Calculated properties

formula & symmetry & case & theory & remark & result \\
\hline
isolated neutral B–Rb atom pair & - & lowest electronic state found, head-on collision, by centre-of-mass energy & scalar-relativistic ωB97M-V & not checked against measurements & distance of closest approach (at 1000 eV) 0.3689 Å; distance of closest approach (at 3000 eV) 0.221 Å \\
Ta$_{2}$O$_{5}$ with an amorphous structure & - & reaction Ta-O + H2O → Ta-OH + H-O of one molecule with one Ta-O bond, at one 1.92 Å bond picked for a low product, with the attacked Ta bonded to 6 O, and the leaving O to 2 Ta at an angle of 143° to the bond & r²SCAN+rVV10 & a learned potential made the glass; the attacked bond doesn't fully break & zero-point correction to the transition-state energy (relative to the free gas and the empty glass) 0.02 eV \\
monoclinic HfO$_{2}$ & No. 14 & complex formed by an In substitutional on Hf and a vacant O site, charge 0, spin 1/2, on the O site with 3 Hf at a mean 2.08 Å, about C1 symmetry, nucleus: Hf with 6 O at 2.03 to 2.16 Å, 3.86 Å from the atom with the most spin & r²SCAN on HSE06 geometries & this charge is never the stable one & net spin on the atom (in its Voronoi cell) 0.119 electrons \\
reaction 6 Al(CH3)3(g) + 1/2 [ScBr3]2(g) → Al3Sc(s) + 3 AlBr(g) + 18 CH3(g) & - & - & optB88-vdW//rev-vdW-DF2 & this method missed its lab check, putting depositions too far uphill & electronic reaction energy 36.69 eV; reaction free energy with each gas at 1 bar (200 °C) 25.86 eV; reaction free energy with each gas at 1 bar (300 °C) 23.94 eV; reaction free energy with each gas at 1 bar (400 °C) 22.05 eV \\
CH$_{2}$OH* dissociation into HCHO* + H* on ScSi(010) (Sc/Si termination, c < a < b setting) & - & - & RPBE//rev-vdW-DF2 & not checked against measurements & reaction energy (each species adsorbed separately) -0.74 eV \\
Si3N4 on the polar faces of Al0.25Ga0.75N & - & N atom (bonded to 1 H at 1.02 Å and 2 Si at 1.77 to 1.80 Å; 1.8 Å into the amorphous Si3N4 from the interface at the N face (000-1) of Al0.25Ga0.75N) in a stack & PBEsol ΔSCF on HSE06 geometries & atoms' shifts narrowly missed their lab check; one small model of the interface; includes this model's interface dipole & core-level N 1s binding-energy shift (relative to the mean line inside the Al0.25Ga0.75N) 0.74 eV; initial-state part of the N 1s shift (relative to the mean line inside the Al0.25Ga0.75N) 0.01 eV; final-state (screening) part of the N 1s shift (relative to the mean line inside the Al0.25Ga0.75N) 0.73 eV \\
RhO(CH$_{2}$CHCH$_{2}$)* → RhO* + CH$_{2}$CHCH$_{2}$* on Rh(211) & - & - & harmonic transition-state theory on optB88-vdW//rev-vdW-DF2 & the same calculation in rev-vdW-DF2 missed its lab check on barriers & log10 of the forward rate constant in s⁻¹ (200 °C) 11.2; log10 of the forward rate constant in s⁻¹ (300 °C) 11.5; log10 of the forward rate constant in s⁻¹ (400 °C) 11.7; log10 of the backward rate constant in s⁻¹ (300 °C, per site at unit coverages) 6.8 \\
isolated neutral H–Nb atom pair & - & lowest electronic state found, relative to the separate atoms & scalar-relativistic ωB97M-V & not checked against measurements & interaction energy (0.25 Å apart) 542.5 eV; interaction energy (0.3 Å apart) 376.0 eV; interaction energy (0.35 Å apart) 271.9 eV; interaction energy (0.4 Å apart) 200.3 eV; interaction energy (0.45 Å apart) 148.9 eV; interaction energy (0.5 Å apart) 111.4 eV \\